Simulation summary

Crystal	Space group	System	Method	Theoretical band gap Eg [eV]
K2HSI	P2_1/m	-	r2SCANh	4.72
CsK2Ac3Te6 (cesium potassium actinium telluride)	C2/m	-	HISS+SOC	2.44
PbSi3Ge4	Pm	-	DFT-PBEsol	0.00
LuGa2N3	Imm2	on the lattice of LuAl2N3	DFT-HSE06	3.12
Hf2CoSn3	Cmmm	-	DFT-r2SCAN	0.00
KF2 (potassium fluoride)	R-3m	-	DD-r2SCANH	4.79
InGaTe3 (indium gallium telluride)	Cmc2_1	-	r2SCAN+D3(BJ)	0.83
Ir5Rh3	P4/mmm	-	HISS	0.00